crystal, symmetry, case, method, remark, result, expt.
(100)-oriented SiGeO₄ surface, No. 113, 8.7 Å film, HSE06@PBE, -, ionization energy 9.8 eV, -
Ni₃CoSi₂, No. 11, -, PBEsol, -, density of states within about 0.4 eV of the Fermi level 0.507 states/eV per atom, -
FeSi-type SnRh, -, -, LDA, -, lattice constant a 5.094 Å; density 11.13 g/cm³; mean distance to the nearest neighbour 2.666 Å; shortest distance between two atoms 2.666 Å, a = 5.133 Å (FeSi type (B20))
SnSe₂, -, "Zr incorporated on the Sn sublattice in a sheet, 1 in 12", HSE06, -, electron affinity 5.3 eV, -
Pt3S2Se4, P3m1, "Br substituting for Se (site 4 of 4), 6.25% Br", PBE, -, density of states within about 0.4 eV of the Fermi level 0.264 states/eV per atom, -
SnGe3, R3m, "(11-20) surface, 8.5 Å film, hydrogen-capped", PBEsol, -, ionization energy 4.5 eV, -
BaHfCCl, R3m, "neutral Cl vacancy, 28-atom cell", r2SCAN, -, density of states within about 0.4 eV of the Fermi level 0.384 states/eV per atom, -
CoMnBe₂, No. 225, -, PBEsol, -, lattice constant a 5.248 Å, -
(110)-oriented NiCoFe₂ surface, No. 123, 4.1 Å film, PBE, -, work function 4.7 eV, -
RuAl2N3, Pmmn, -, PBEsol, -, density of states within about 0.4 eV of the Fermi level 0.320 states/eV per atom, -
(001)-oriented rock-salt ZrN surface, -, 15.9 Å film, PBEsol, -, density of states within about 0.2 eV of the Fermi level 0.339 states/eV per atom, -
SnGeO4, -, "(001) film, about 8 Å thick ({101} on the underlying tetragonal axes), with Se for the outermost O", HSE06, -, ionization energy 5.9 eV, -
Ga₄AsP₃, No. 215, -, PBE, -, volume 22 Å³/atom, -
FeB-type YPt, Pnma, "(010) surface, 6.7 Å film", PBE, doubtful: it includes the strain energy of another functional's geometry, surface energy 1.3 J/m2, -
MoTa₆, No. 12, -, RPBE, -, density of states within about 0.2 eV of the Fermi level 1.077 states/eV per atom, -
BN, F-43m, "(110) surface, 3.8 Å film", LDA, -, surface energy 3.7 J/m2, -
ZrHf₂S₄Se₂, No. 12, "sheet, 2 layers", r2SCAN, -, electron affinity 5.1 eV, -
(100)-oriented LiSbF₂Br₂ surface, No. 31, 5.9 Å film, PBEsol, -, mean distance to the nearest neighbour 2.171 Å; distance between the film's outermost nuclei 5.981 Å; shortest distance between two atoms 1.864 Å, -
half-Heusler SnPdZr, -, "P incorporated on the Sn sublattice, 1 in 8", r2SCAN+D3(BJ), -, substitution energy 0.6 eV, -
SrTeO₃, No. 11, -, SevenNet-0+D3(BJ) (machine-learned potential), -, shear modulus (Hill average) 20.47 GPa; Young's modulus (Hill average) 53.19 GPa; highest zone-centre vibration of the computed cell 713.9 cm⁻¹; Poisson's ratio (Hill average) 0.299; longitudinal speed of sound in a polycrystal 3.656 km/s; transverse speed of sound in a polycrystal 1.956 km/s, -
WMo2Si6, C222, "(001) surface, 6.6 Å film", PBEsol, -, surface energy 2.3 J/m2, -
Na3As-type Na₃Sb, -, -, HSE06@PBE, -, calculated band gap 1.0 eV, "band gap = 1.1 eV (hexagonal, Na3As type, n-type)"
(110)-oriented AlN surface, No. 216, 4.6 Å film, r2SCAN, -, calculated band gap 2.1 eV, "bulk AlN (zinc blende, F-43m): band gap = 5.34 eV (indirect)"
bcc Co, -, -, r2SCAN, -, bulk modulus 206 GPa, "Co (P63/mmc): bulk modulus = 187 GPa (polycrystal, 298 K)"